Calculated properties

crystal  case  functional  remark  result
amorphous Si3N4 with 4.3 NH2 and 4.3 NH per nm²  reaction N-H* + Ru(EtCp)2 → N-Ru(EtCp)* + EtCpH (Ru(EtCp)2 = bis(ethylcyclopentadienyl)ruthenium) at a full inhibitor layer of HCOOH (bound by HCOOH + NH2* → CHO2* + NH3; 4.3 per nm²), 1.16 nm² cell, gas at 10 Pa  transition-state theory on HSE06-D3(BJ)//r²SCAN+rVV10  not checked against measurements; its edge-sharing tetrahedra may be unusually reactive; one patch of a glass that a learned potential made; the slab has a lower form; with estimated vibrations  log10 of the net rate per site in s⁻¹ at 150 °C, ignoring competing reactions -25.6; log10 of the net rate per site in s⁻¹ at 250 °C, ignoring competing reactions -21.0; log10 of the net rate per site in s⁻¹ at 350 °C, ignoring competing reactions -17.9
amorphous SiO2 with 4.1 OH per nm²  reaction [C2H3O2]* + Ta(NMe2)5 → NMe2* + [C2H3O2]Ta(NMe2)4 (Ta(NMe2)5 = pentakis(dimethylamido)tantalum) at a full inhibitor layer of acetic acid (bound by AcOH + OH* → C2H3O2* + H2O; 3.4 per nm²), 1.45 nm² cell, gas at 10 Pa  transition-state theory on HSE06-D3(BJ)//r²SCAN+rVV10  not checked against measurements; from a constrained structure, not a true saddle; one patch of a glass that a learned potential made; the slab has a lower form; with estimated vibrations  log10 of the net rate per site in s⁻¹ at 150 °C, ignoring competing reactions -26.3; log10 of the net rate per site in s⁻¹ at 250 °C, ignoring competing reactions -22.2; log10 of the net rate per site in s⁻¹ at 350 °C, ignoring competing reactions -19.4
bare W(110)  reaction Ru(EtCp)2 → Ru(EtCp)* + EtCp* (Ru(EtCp)2 = bis(ethylcyclopentadienyl)ruthenium) at a full inhibitor layer of ethanol (bound by EtOH → C2H5O* + ½ H2; 6.7 per nm²), 1.48 nm² cell, gas at 10 Pa  transition-state theory on optB88-vdW//r²SCAN+rVV10  not checked against measurements; from a constrained structure, not a true saddle; the final products' energy is unknown; the inhibitors move aside, over an unknown barrier; with estimated vibrations  log10 of the net rate per site in s⁻¹ at 150 °C, ignoring competing reactions -82.8; log10 of the net rate per site in s⁻¹ at 250 °C, ignoring competing reactions -67.4; log10 of the net rate per site in s⁻¹ at 350 °C, ignoring competing reactions -56.8
bare Ru(0001)  reaction HfCl4 → HfCl3* + Cl* at a full inhibitor layer of pentanenitrile (bound by BuCN → C5H8N* + ½ H2; 2.5 per nm²), less one molecule per cell,, 1.57 nm² cell, gas at 10 Pa  transition-state theory on r²SCAN+rVV10  not checked against measurements; other bonds change too; the product can fall back, so it assumes a further step that takes 1 s; with estimated vibrations  log10 of the net rate per site in s⁻¹ at 150 °C, ignoring competing reactions -1.3; log10 of the net rate per site in s⁻¹ at 250 °C, ignoring competing reactions -0.9; log10 of the net rate per site in s⁻¹ at 350 °C, ignoring competing reactions -0.7
a-Al2O3 (7.2 OH/nm²)  reaction Mo(CO)6 → Mo(CO)5* + CO at a full inhibitor layer of benzotriazole (bound by benzotriazole + OH* → C6H4N3* + H2O; 3.6 per nm²), 1.11 nm² cell, gas at 10 Pa  transition-state theory on HSE06-D3(BJ)//r²SCAN+rVV10  not checked against measurements; from a constrained structure, not a true saddle; one patch of a glass that a learned potential made; the final products' energy is unknown; the slab has a lower form; with estimated vibrations  log10 of the net rate per site in s⁻¹ at 150 °C, ignoring competing reactions -68.9; log10 of the net rate per site in s⁻¹ at 250 °C, ignoring competing reactions -55.8; log10 of the net rate per site in s⁻¹ at 350 °C, ignoring competing reactions -46.8
a-HfO2 (6.7 OH/nm²)  reaction MoCl5 → MoCl4* + Cl* at a full inhibitor layer of aniline (bound by aniline + OH* → C6H6N* + H2O; 4.2 per nm²), 1.19 nm² cell, gas at 10 Pa  transition-state theory on optB88-vdW//r²SCAN+rVV10  not checked against measurements; a surface atom is drawn up, over an unknown barrier; an unconfirmed saddle; one patch of a glass that a learned potential made; the adsorbed precursor is ionized, so this holds only at about one per cell; the product can fall back, so it assumes a further step that takes 1 s; with estimated vibrations  log10 of the net rate per site in s⁻¹ at 250 °C, ignoring competing reactions -14.2; log10 of the net rate per site in s⁻¹ at 400 °C, ignoring competing reactions -14.1; log10 of the net rate per site in s⁻¹ at 550 °C, ignoring competing reactions -14.1
bare TiN(100) surface  reaction Ru(C6H6)(chd) → Ru(chd)* + C6H6* (Ru(C6H6)(chd) = (benzene)(1,3-cyclohexadiene)ruthenium) at a full inhibitor layer of butanethiol (bound by BuSH → C4H9S* + ½ H2; 5.6 per nm²), less one molecule per cell,, 1.78 nm² cell, gas at 10 Pa  transition-state theory on optB88-vdW//r²SCAN+rVV10  not checked against measurements; from a constrained structure, not a true saddle; its electronic state is in doubt; the final products' energy is unknown; the inhibitors move aside, over an unknown barrier; the reference layer relaxed to a lower form; with estimated vibrations  log10 of the net rate per site in s⁻¹ at 150 °C, ignoring competing reactions -44.7; log10 of the net rate per site in s⁻¹ at 250 °C, ignoring competing reactions -36.3; log10 of the net rate per site in s⁻¹ at 350 °C, ignoring competing reactions -30.6